We ran Stillinger-Weber (force field) on Cd5S4Se (R3m) and found that its volume per atom is 25.4 Å³/atom. We ran PBEsol+D3(BJ) on BeCd2S2Se (Imm2) and found that its volume per atom is 21.2 Å³/atom. We ran PET-OMat-S (machine-learned potential) on In2AlGaP2Sb2 (Pm) and found that its volume per atom is 28.0 Å³/atom. When GaCoF6 (R-3) is calculated with MACE-MPA-0 (machine-learned potential), the volume per atom is 13.3 Å³/atom.